r²SCAN predicts that La₅Pd₂Al (space group #140) has a magnitude of C_Q(Al) of 0.969 MHz and a highest zero-field quadrupole resonance frequency of the Al nuclei of 0.291 MHz.